DFT results

Q: What does HSE06 give for WTlOI3Br (No. 8) (remark: doubtful: it includes the strain energy of another functional's geometry)?
A: The energy relative to the composition-weighted average of WTlOBr4 and WTlOI4 in their C2/m forms is 0.407 meV/atom.